First-principles data

With SevenNet-0 (machine-learned potential), we obtain for tetragonal Al2 La1 Pd2 [P4/nmm] a ΔH_f of -0.89 eV/atom.

With WC, we obtain for rhombohedral ordered Mg0.25Hg0.5Zn0.25Te [R3m] a ΔH_f of -0.33 eV/atom.

Calculations on orthorhombic ordered Sr0.5Ca0.5Bi3 [Cmmm] (atomic ordering with Cmmm symmetry) with MACE-MPA-0 (machine-learned potential) yield a ΔH_f of -0.43 eV/atom.

With PET-OMat-S (machine-learned potential), we obtain for monoclinic ordered In0.125Al0.875As0.875P0.125 [Cm] a ΔH_f of -0.46 eV/atom.

With r2SCAN+rVV10, we obtain for C15 TaCo2 a ΔH_f of -0.13 eV/atom.

With PET-OMAD-S (machine-learned potential), we obtain for Ag5Si3 [C2/m] a ΔH_f of 0.18 eV/atom.

Calculations on rhombohedral Ag1 Co2 Sn4 [R-3m] with MS1 (remark: doubtful: it includes the strain energy of another functional's geometry) yield a ΔH_f of -0.08 eV/atom.

With r2SCAN+D3(BJ), we obtain for monoclinic Nb1 S4 V1 [C2/m] a ΔH_f of -1.20 eV/atom.